Simulation summary

Calculations on MnVO2F4 (space group P3_1, no. 144) with DFT (r2SCAN) yield a highest spin moment of any atom of 3.700 Bohr magnetons.
Calculations on a nanosheet of MoSeTe with HSEsol yield a computed energy band gap of 1.89 eV.